Simulation summary

We ran B1WC on AgCaO4Sb in I-4 (in the unit cell of CaAgAsO4) and found that its computed electronic band gap is 2.12 eV.